First-principles data

non-crystalline In–Ga–Zn oxide with [In]:[Ga]:[Zn] = 1:3:6, In atom (neighbours O at 2.08, 2.15, 2.17, 2.17 and 2.25 Å; nearest metal Zn at 3.04 Å; 5.01 Å from the defect) at an O vacancy (charge +1; the missing O was bonded to 1 In and 2 Zn; nearest metals In at 2.0 Å, Zn at 2.5 Å, Zn at 2.9 Å, Zn at 2.9 Å and Zn at 3.0 Å); LAK on r²SCAN geometries (remark: a learned potential made the glass; it may ionize in a larger cell; this form is never the stable one in HSE06); integrated s spin density within the atom's PAW sphere 0.008 electrons; p-projected spin density integrated over the atomic PAW sphere 0.006 electrons; local d spin magnetization in the PAW sphere 0.001 electrons